First-principles data

[hybrid DFT (HSE06)] a-HfO2 on a-In3GaZn2O8, Zn atom (bonded to 4 O at 1.88 to 2.03 Å; 1.3 Å into the amorphous HfO2 from the interface) in a stack (remark: one small model of the interface): intrinsic-atomic-orbital (IAO) charge of Zn (ground state) = 1.52 e